[HSE06] HgZn₅Se₆ in P1, #1, copper atom occupying a zinc lattice site (site 1 of 5), site fraction 1/20: calculated largest gap near E_F = 1.648 eV, calculated E_gap (HOMO-LUMO) = 0.000 eV